DFT results

[DFT (r2SCAN)] H6 Rh3 Y1 (R32, No. 155): states at the Fermi level = 0.25 per eV per atom
[DFT (r2SCAN)] Ca2Ag3InGe4 (P-4m2): states at the Fermi level = 0.25 per eV per atom
[DFT (r2SCAN)] Ce2 Ge2 La1 Pd4 Si2 (Immm, No. 71): states at the Fermi level = 0.68 per eV per atom
[DFT (r2SCAN)] Pt1 Sn2 Y2 (C2/m, No. 12): states at the Fermi level = 0.55 per eV per atom